{"formula": "CoCl₂ (101̄4) with one CoCl₂ unit added", "case": "reaction Co* + 2 Cl* + HBr(g) → CoClBr(g) + HCl(g) at the added Co atom (originally bonded to 4 Cl), 1.49 nm² slab cell", "xc": "HSE06-D3(BJ)//r2SCAN+rVV10", "remark": "r2SCAN+rVV10 missed its lab check on which materials etch", "energy change of the overall reaction per etched atom [eV]": 1.28}
{"formula": "bulk SnF4", "sg": "I4/mmm", "case": "etch reaction SnF4(s) + 3 HBr(g) → SnFBr3(g) + 3 HF(g)", "xc": "r2SCAN+rVV10", "energy change of the overall reaction per etched atom [eV]": 0.45}
{"formula": "GaF₃ (011̄2) with one GaF₃ unit added", "case": "reaction Ga* + 3 F* + 2 HCOOH(g) → GaF(HCOO)2(g) + 2 HF(g) at the added Ga atom (originally bonded to 6 F), 2.01 nm² slab cell", "xc": "rev-vdW-DF2//r2SCAN+rVV10", "remark": "r2SCAN+rVV10 missed its lab check on which materials etch", "energy change of the overall reaction per etched atom [eV]": 1.69}
{"formula": "bulk crystalline CdF₂", "sg": "Fm-3m", "case": "etch reaction CdF2(s) + Hacac(g) → CdF(acac)(g) + HF(g)", "xc": "RPBE//r2SCAN+rVV10", "remark": "only r2SCAN+rVV10 has a lab check's verdict", "energy change of the overall reaction per etched atom [eV]": 1.37}
{"formula": "bulk crystalline LaCl₃", "sg": "P63/m", "case": "etch reaction LaCl3(s) + 3 HNMe2(g) → La(NMe2)3(g) + 3 HCl(g)", "xc": "RPBE//r2SCAN+rVV10", "remark": "only r2SCAN+rVV10 has a lab check's verdict", "energy change of the overall reaction per etched atom [eV]": 5.95}
{"formula": "fluorinated bixbyite Y2O3(111), with 3.1 F per nm²", "case": "reaction Y* + 3 F* + SiI4(g) → Y vacancy + YF2I(g) + SiFI3(g) at a top Y atom (originally bonded to 3 O and 3 F), 1.94 nm² cell", "xc": "rev-vdW-DF2//r2SCAN+rVV10", "remark": "r2SCAN+rVV10 missed its lab check on which materials etch", "energy change of the overall reaction per etched atom [eV]": 7.49}
{"formula": "ScF₃(100), fivefold site", "case": "reaction Sc* + 3 F* + 3 CH3SH(g) → Sc vacancy + Sc(SCH3)3(g) + 3 HF(g) at a top Sc atom (originally bonded to 5 F), 1.62 nm² slab cell", "xc": "HSE06-D3(BJ)//r2SCAN+rVV10", "remark": "r2SCAN+rVV10 missed its lab check on which materials etch; includes a rearrangement of the surface; the vacancy's form may be peculiar to r2SCAN+rVV10", "energy change of the overall reaction per etched atom [eV]": 8.43}
{"formula": "SrF₂(111) surface", "case": "reaction Sr* + 2 F* + SiI4(g) → Sr vacancy + SrFI(g) + SiFI3(g) at a top Sr atom (originally bonded to 7 F), 1.29 nm² slab cell", "xc": "HSE06-D3(BJ)//r2SCAN+rVV10", "remark": "r2SCAN+rVV10 missed its lab check on which materials etch", "energy change of the overall reaction per etched atom [eV]": 5.71}
{"formula": "bulk ZrF4", "sg": "C2/c", "case": "etch reaction ZrF4(s) + Hacnac(g) → ZrF3(acnac)(g) + HF(g) (acnac = 4-iminopent-2-en-2-olate)", "xc": "HSE06-D3(BJ)//r2SCAN+rVV10", "remark": "only r2SCAN+rVV10 has a lab check's verdict", "energy change of the overall reaction per etched atom [eV]": 2.12}
{"formula": "bulk crystalline ZnF₂", "sg": "P42/mnm", "case": "etch reaction ZnF2(s) + Hacnac(g) → ZnF(acnac)(g) + HF(g) (acnac = 4-iminopent-2-en-2-olate)", "xc": "HSE06-D3(BJ)//r2SCAN+rVV10", "remark": "only r2SCAN+rVV10 has a lab check's verdict", "energy change of the overall reaction per etched atom [eV]": 1.97}
{"formula": "F-covered monoclinic ZrO₂(1̄11), 18.0 F atoms/nm²", "case": "reaction Zr* + 4 F* + Sn(acac)2(g) → Zr vacancy + ZrF3(acac)(g) + SnF(acac)(g) at a top Zr atom (originally bonded to 6 F; already out on the surface, 6.4 Å from its lattice site), on a reconstructed surface, cell area 1.33 nm²", "xc": "HSE06-D3(BJ)//r2SCAN+rVV10", "remark": "r2SCAN+rVV10 missed its lab check on which materials etch; the surface has many rebuilt forms, and lower ones may exist; the surface is metastable, as it has a lower form", "energy change of the overall reaction per etched atom [eV]": 2.00}
{"formula": "β-ZrF₄(100) decorated with a single ZrF₄ unit", "case": "reaction Zr* + 4 F* + 3 SiI4(g) → ZrFI3(g) + 3 SiFI3(g) at the added Zr atom (originally bonded to 6 F), 1.54 nm² slab cell", "xc": "RPBE//r2SCAN+rVV10", "remark": "r2SCAN+rVV10 missed its lab check on which materials etch", "energy change of the overall reaction per etched atom [eV]": -0.59}
{"formula": "α-AlF3(01-12) at its fivefold site", "case": "reaction Al* + 3 F* + Hdmae(g) → Al vacancy + AlF2(dmae)(g) + HF(g) (dmae = 2-dimethylaminoethoxide) at a top Al atom (originally bonded to 5 F), 1.92 nm² cell", "xc": "RPBE//r2SCAN+rVV10", "remark": "r2SCAN+rVV10 missed its lab check on which materials etch", "energy change of the overall reaction per etched atom [eV]": 2.72}
{"formula": "NiF₂(110) surface", "case": "reaction Ni* + 2 F* + 2 SiI4(g) → Ni vacancy + NiI2(g) + 2 SiFI3(g) at a top Ni atom (originally bonded to 5 F), 1.20 nm² slab cell", "xc": "r2SCAN+rVV10", "remark": "this method missed its lab check on which materials etch", "energy change of the overall reaction per etched atom [eV]": 2.85}
{"formula": "YF₃(010) surface", "case": "reaction Y* + 3 F* + 2 HBr(g) → Y vacancy + YFBr2(g) + 2 HF(g) at a top Y atom (originally bonded to 8 F), 1.66 nm² slab cell", "xc": "ωB97M-V//r2SCAN+rVV10", "remark": "r2SCAN+rVV10 missed its lab check on which materials etch", "energy change of the overall reaction per etched atom [eV]": 6.59}
{"formula": "fluorinated rutile SnO₂(110) (9.3 F/nm²)", "case": "reaction Sn* + 4 F* + 2 CH3OH(g) → Sn vacancy + SnF2(OCH3)2(g) + 2 HF(g) at a top Sn atom (originally bonded to 5 O and 1 F), 1.29 nm² slab cell", "xc": "HSE06-D3(BJ)//r2SCAN+rVV10", "remark": "r2SCAN+rVV10 missed its lab check on which materials etch; sensitive to the slab's thickness", "energy change of the overall reaction per etched atom [eV]": 6.17}
{"formula": "amorphous HfOF2", "case": "reaction Hf* + 4 F* + 3 HI(g) → Hf vacancy + HfFI3(g) + 3 HF(g) at a top Hf atom (originally bonded to 6 F), 1.39 nm² cell", "xc": "rev-vdW-DF2//r2SCAN+rVV10", "remark": "r2SCAN+rVV10 missed its lab check on which materials etch; one site of one small amorphous model", "energy change of the overall reaction per etched atom [eV]": 3.34}
{"formula": "InF₃(011̄2) surface", "case": "reaction In* + 3 F* + 3 CH3SH(g) → In vacancy + In(SCH3)3(g) + 3 HF(g) at a top In atom (originally bonded to 6 F), 1.17 nm² slab cell", "xc": "r2SCAN+rVV10", "remark": "this method missed its lab check on which materials etch", "energy change of the overall reaction per etched atom [eV]": 4.07}